DFT results

* Sn₄Si₃Ge in P3m1, -1.5% (0001) biaxial strain: HSE06 lattice parameter a 4.196 angstrom, lattice parameter c 13.99 angstrom, mass per unit volume 4.915 g/cm³, mean NN distance 2.475 angstrom, minimum first-shell coordination distance d_min of Sn 2.578 angstrom, distance from tin to the furthest atom in its first coordination sphere 2.836 angstrom
* Sn₃HfS₄Se₂Te₂ in Cm: r2SCAN+D3(BJ) lattice parameter a 12.63 angstrom, b-axis lattice constant 7.560 angstrom, lattice parameter c 9.104 angstrom, mass per unit volume 5.649 g/cm³, mean NN distance 2.624 angstrom, cell angle beta (conventional cell) 133.3 deg